Be8Sn7SiAs16 (I-4) / r²SCANh / enthalpy of formation -0.26 eV per atom
InAlSb2 (#115) / r²SCAN+rVV10 / bulk elastic modulus 52 GPa
(10-10)-oriented Ti2SiC MAX phase surface / r2SCAN (remark: on (10−10), O next to Ti, H to C and Ti) / E_a(H2O* dissociation, r2SCAN) 0.45 eV / E_TS(H2O dissociation, r²SCAN) -0.508 eV
V5Si3 (I4/mcm), (321) surface / r2SCAN / surface energy per unit area 2.66 J m⁻²
ErAgTe2 (P-421m) / r²SCAN+rVV10 / enthalpy of formation -1.06 eV per atom
hafnium tungstate (HfW2O8) (#15), face: (1 1 0), atoms: as cut / a search for surface states (r²SCAN) / computed portion of the bandgap spanned by surface states 2.51 eV / computed extent of occupied surface states into the band gap 2.51 eV / computed extent of unoccupied surface states into the band gap 0.00 eV
Nb5Te2 (I4/mmm) / rev-vdW-DF2 / enthalpy of formation -0.22 eV per atom
Cd8Zn3OsTe12 (#1) / r2SCAN / cell volume per atom 32.7 Å³/atom
NaPd2S3 (#164) / r2SCAN / rigidity modulus 14 GPa / modulus of elasticity in tension 37 GPa
Sr8AgCu15O16 (#12) / HSE06 / computed SOC-corrected band gap 3.13 eV / density 5.61 g/cm³ / E_compound − E_competing phases 19 meV atom⁻¹
(211)-oriented Y4As3 surface (#220) / r2SCAN (remark: on the second side of (211), next to Y) / DFT-r2SCAN reaction barrier for CH4 dissociation starting from the free molecule and clean surface 0.386 eV / E_a(CH4* dissociation, r2SCAN) 0.61 eV / E_TS(CH4 dissociation, r²SCAN) 0.39 eV / E_ads(dissociated CH4, adjacent fragments, r2SCAN) -1.39 eV
CdAs4 (#92) / r²SCAN+rVV10 / density 5.67 g/cm³ / E_compound − E_competing phases -1 meV atom⁻¹ / cohesive energy (E_coh) 2.79 eV per atom
MgHgSe2 (Pmn21) / G0W0 from r²SCAN (with r²SCAN's spin-orbit coupling added) / minimum vertical band gap from one-shot GW with spin-orbit coupling 1.50 eV / computed minimum direct gap minus fundamental gap from G0W0 with spin-orbit coupling 0.00 eV
(110)-oriented PbBiVO5 surface (#12) / r2SCAN / surface energy per unit area 0.34 J m⁻²
(111)-oriented Ca32Ti7MoN32 surface (#1) / r2SCAN (remark: may be polar) / surface energy per unit area 1.08 J m⁻²
(10-1)-oriented Ni5O6 surface (#12) / PET-MAD / machine learning force field (MLFF) energy of nondissociative H2O adsorption at MLFF-relaxed geometries -0.94 eV